DFT results

* AgCuSnTe3 (P21/m): r2SCAN+rVV10 states at Fermi level with spin-orbit coupling 0.47 per eV per atom
* RuSb(100) slab (Pnma, #62), terminated by 2 Ru, with Sb beneath and, on the other side, Sb-terminated, with Sb beneath: DFT-r2SCAN mean surface energy 1.89 J/m², mean tensile surface stress averaged over directions 1.0 N/m
* P2O3 (P21, #4), layer: kind 1 of 2: r2SCAN+rVV10 layer electron affinity 2.18 eV, layer thickness between outermost nuclei 1.97 Å, layer spacing in the crystal 3.98 Å, shortest contact between layers 3.14 Å
* CaFe2O4(001) slab (Pnma, #62), O-terminated, with O and Ca beneath: r2SCAN+U computed gap at face 0.77 eV